Simulation summary

Ge, substitutional Al atom neighboring a substitutional S atom, at the measured lattice, charge 0, spin 1/2, about C3v symmetry, nucleus: Ge with 4 Ge at 2.45 to 2.46 Å, 2.45 Å from the atom with the most spin, mean of 6 alike
functional: PBEsol on HSE06 geometries
remark: the cell is far too small for this state; sensitive to the k-mesh; the isotropic part lacks core polarization
isotropic ⁷³Ge hyperfine coupling a: -6.74 MHz
axial ⁷³Ge hyperfine coupling b (A∥ = a + 2b): -0.30 MHz